DFT results

Crystal & Symmetry & System & Functional & Remark & Result & experiment \\
\hline
GdBi17As6Te17S & P1, #1 & - & HSE06 & - & calculated bandgap energy 0.66 eV & - \\
Y3Sc2Ga3O12 & Ibca, #73 & - & r2SCAN & - & shear modulus 77 GPa; modulus of elasticity in tension 200 GPa & Y3Sc2Ga3O12 (garnet, Ia-3d): Young's modulus 218 GPa (single crystal, Nd,Cr-doped laser crystal) \\
Y3Hf5N9 & Cm, #8 & - & r2SCAN & - & shear modulus 129 GPa; modulus of elasticity in tension 318 GPa & - \\
rock salt CaO & - & - & r2SCAN & - & density 3.38 g/cm³; energy above the convex hull of competing phases -965 meV atom⁻¹; cohesive energy 5.68 eV atom⁻¹ & density 3.32 g/cm³ (293 K, approximate), cohesive energy 5.5 eV per atom (cubic, atomization enthalpy at 298 K, thermochemical cycle) \\
Cd10TiGe4S20 & I-4 & - & HSE06+D3 & - & total magnetic moment per atom 0.00 Bohr magnetons per atom & - \\
La2PrInSbAs2 & P4/nmm, #129 & - & r2SCAN & 4f levels left out & calculated bandgap energy 0.00 eV & - \\
UCoGa5 & P4/mmm, #123 & (001) slab & r2SCAN & - & surface energy 1.41 J/m² & - \\
LiCo2Ge & Fm-3m & - & r2SCAN & - & total magnetic moment per atom 0.00 Bohr magnetons per atom & - \\
Cs2LiAlAsP & Cmce, #64 & - & HSE06 & - & calculated bandgap energy 2.03 eV & - \\
NaPt & P4/mmm, #123 & - & r2SCAN & - & atomic volume 17.1 Å³/atom & - \\
CsTaF6 & R-3, #148 & - & r²SCAN+rVV10 & - & total magnetic moment per atom 0.00 Bohr magnetons per atom & - \\
CaMg2N2 & P-3m1, #164 & - & DD-r²SCANH & - & DD-r2SCANH minimum direct gap minus fundamental gap 0.00 eV & - \\
CaMgAl2Si2N6 & Pc & (210) surface & r2SCAN & - & surface energy 2.17 J/m² & - \\
PtTcP8F24 & P-43m, #215 & - & r²SCAN+rVV10 & the magnetic order is undecided & total magnetic moment per atom 0.09 Bohr magnetons per atom & - \\
TlGaF4 & I4/mcm, #140 & (001) slab, another cut & r2SCAN & may be polar & surface energy 1.82 J/m² & - \\
Rh3Pd2Be3 & P4/mmm & - & LDA & - & heat of formation -0.45 eV atom⁻¹ & - \\
FeIr2Zn2 & I4/mmm, #139 & - & r2SCAN & - & bulk modulus B_0 206 GPa & - \\
Ba4IrO7 & Pc, #7 & - & r2SCAN & - & bulk modulus B_0 80 GPa & - \\
RbCuU2V2O12 & P21/c & N on O's site & the study of a defect (r²SCAN, against HSE06's band edges) & - & defect formation enthalpy at mid-gap E_F under the growth conditions most favourable to the defect 3.56 eV & - \\
Ge10O17 & P1 & - & r2SCAN & - & density 5.51 g/cm³; cohesive energy 4.86 eV atom⁻¹ & - \\
ReIrGa5Si & C2/m, #12 & (20-1) slab & r2SCAN & - & surface energy 1.02 J/m² & - \\
In2AlBAs4 & I-4 & - & HSE06 & - & calculated lowest direct bandgap 1.45 eV; calculated band gap with SOC 1.33 eV; density 5.24 g/cm³; energy above the convex hull of competing phases 111 meV atom⁻¹ & - \\
HfSnSe4 & P2/m, #10 & - & r²SCAN+rVV10 & - & density 6.53 g/cm³; cohesive energy 4.43 eV atom⁻¹; density of states at the Fermi level 0.12 per eV per atom & - \\
wolframite-type GaTaO4 & - & - & HSE06 & - & atomic volume 10.6 Å³/atom & - \\